Simulation summary

Q: What does CCSD(T)//PBE0-D3(BJ) give for the gas-phase reaction Ge(NMe2)2 → GeH(NMe2) + MeN=CH2 (remark: not checked against measurements)?
A: The reaction enthalpy change, ΔH$_{rxn}$ (298 K) is 134.4 kJ mol⁻¹.

Task: estimate the rev-vdW-DF2 result for the reaction NbCp2* → Nb(Cp)* + (Cp)* on Si-terminated NbSi2(10-12).
Answer: r(Nb···C) of the scissile bond in the transition structure 3.03 Å, absolute value of the transition-state imaginary frequency, frozen slab 104 cm⁻¹, total net Bader charge of the adsorbed species in the TS geometry 0.02 e and E$_{ZPE}$(TS) − E$_{ZPE}$(IS) 0.01 eV